non-crystalline HfO2 with fluorine at an areal density of 6.7 atoms/nm², band of the antisymmetric Hf-O stretch of O bonded to three Hf (mixed with the Hf-F stretch of F bonded to Hf; one mode per cell), 1.2 nm² cell by PBEsol (remark: not checked against measurements; one small patch, and a learned potential made the glass) -> IR intensity per cell from the dynamic dipole normal to the surface 3.2 km/mol
the aqueous cleavage of the Si-Si bond of Si(SiH3)F2-SiH3 (a cluster model of silicon) by OH⁻, 1 further explicit water, etchant at 1 mol/L, associative path by ωB97M-V/SMD//B3LYP-D4 (remark: this method missed its lab check; no saddle was found, so a constrained structure stands in for it; with so few waters the separated reactants lie too high, so the etchant seems too reactive) -> electronic energy change from the isolated reactants to the first TS (silicon–oxygen bond formation and hydrogen transfer) -19.2 kJ/mol
Al3O3N in the amorphous state, reaction Al-O + HBr → Al-Br + H-O of one molecule with one Al-O bond, at one 1.84 Å bond picked as typical, with the attacked Al bonded to 4 O and 1 N, and the leaving O to 3 Al at angles of 95° and 122° to the bond by PBE0-D3(BJ) on r2SCAN+rVV10 geometries (remark: not checked against measurements; a learned potential made the glass; other bonds change too; the search is unsure in glasses with a metal) -> relative energy ΔE of the reactant complex (free gas + empty glass = 0) 3.54 eV
boron diffusing through bulk rhodium by r²SCAN (remark: this method missed its lab check) -> activation energy for diffusion (including any defect formation energy) 2.17 eV
an N vacancy near the interface of Al2O3 on Al0.25Ga0.75N(0001), 1.5 Å into the Al0.25Ga0.75N from interface 1, the Ga face, (0001), of Al0.25Ga0.75N against Al2O3 by HISS (remark: one site in one model; one charge is only metastable; the same calculation in HSE06 missed its lab check) -> E(-1/-2) − EV, with EV of Al0.25Ga0.75N 4.89 eV, E(-2/-3) − EV, with EV of Al0.25Ga0.75N 4.89 eV
hydroxyl-covered wurtzite ZnO(0001) bearing 5.6 μ-OH per nm², etch step *Zn + *OH + HI(g) → *Zn-I + H2O(g) (HI turning OH into H2O), 1.08 nm² cell by RPBE//r2SCAN+rVV10 (remark: not checked against measurements; a better way to the gas may need less; the polar slab has an unscreened field) -> desorption energy of the gas-phase product 0.59 eV
CH2OH adsorbed on O-precovered Ru(10-15) with 8.9 O atoms per nm², 1.35 nm² cell by optB88-vdW//rev-vdW-DF2 (remark: the same calculation in rev-vdW-DF2 missed its lab check on clean surfaces; the search may have missed a lower arrangement of the layer) -> formation energy taking CH4(g), H2O(g) and H2(g) as reference states 0.71 eV, shift in adsorption energy vs. the clean surface (positive if weaker) 0.37 eV
bare W(110), band of the skeletal bend at Si bonded to three C and three W (mixed with the W-C stretch of CH3 bonded to Si and W; symmetric W-Si stretch of Si bonded to three C and three W; one mode per cell) at the reacting site after the step SiMe3(NMe2) → SiMe3* + NMe2*, 1.1 nm² cell by r2SCAN+rVV10 (remark: such values missed their lab check in r2SCAN+rVV10; the product may have lower forms) -> harmonic frequency 334 1/cm, harmonic frequency with H replaced by D 292 1/cm
α-Al2O3, O–Si complex (O_i–Si_Al), charge -3, C1 symmetry, atom: the defect's O, with 4 Al and 1 O as neighbours by r²SCAN (remark: may depend on the cell's size and k-points) -> highest single-atom vibrational wavenumber with all other atoms frozen 720 1/cm, second-highest vibrational wavenumber from the single-atom partial Hessian (all other atoms frozen) 604 1/cm, Einstein wavenumber along the softest principal axis (all other atoms fixed) 542 1/cm
antipolar orthorhombic (Pbca) HfO2 with Sr on 3.12% of the cation sites and compensating vacancies on 1.56% of the O sites, clamped to the polar phase's (001) plane at +2% biaxial strain, in its own lowest orientation, one quasi-random Hf31SrO63 cell by PBEsol (remark: not checked against measurements) -> energy referenced to the polar Pca21 film -29.2 meV per formula unit
gaseous MoOClI, name: chloroiodooxomolybdenum by binary-encounter-Bethe (BEB) theory on G0W0 levels//ωB97X-D3(BJ) (remark: not checked against measurements) -> total electron ionization (EI) cross-section maximum 14.8 Å², electron energy at which the ionization cross section peaks 68 eV
intermediate of the gas-phase ligand exchange WOF4 + Al(N(CH3)2)3 → WO(N(CH3)2)F3 + Al(N(CH3)2)2F, singlet, with both the old and the new bonds by PW6B95-D3(BJ)//ωB97X-D3(BJ) (remark: not checked against measurements) -> relative enthalpy at 298 K (vs. separated reactants) -181.0 kJ/mol